According to revPBE, A15 Nb3Sb has a heat of formation of -0.28 eV atom⁻¹. At the MACE-MPA-0 (machine-learned potential) level, trigonal HfTiCN (space group P3m1, no. 156) shows a heat of formation of -1.26 eV atom⁻¹. At the PET-MAD-S 1.6 (machine-learned potential) level, tetragonal ordered Zr0.5Ti0.5WN2 (space group I-4m2, no. 119) shows a heat of formation of -0.83 eV atom⁻¹. At the RPBE level, scheelite-type CaMoO4 (space group I41/a) (remark: doubtful: it includes the strain energy of another functional's geometry) shows a heat of formation of -2.47 eV atom⁻¹. Experiment gives it a formation enthalpy of -369.5 kcal/mol (298 K). According to DFT (r2SCAN), tetragonal Cu2Ga (space group I4/mmm, no. 139) has a heat of formation of -0.07 eV atom⁻¹. According to DFT (r2SCAN), trigonal Al2Ti4CN (space group P-3m1, no. 164) has a heat of formation of -1.06 eV atom⁻¹. According to SevenNet-l3i5 (machine-learned potential), Ta3TiC4 (space group Cmmm) has a heat of formation of -0.74 eV atom⁻¹. According to rev-vdW-DF2, trigonal ordered Sc0.5In0.5N (space group P3m1, no. 156) has a heat of formation of -0.90 eV atom⁻¹.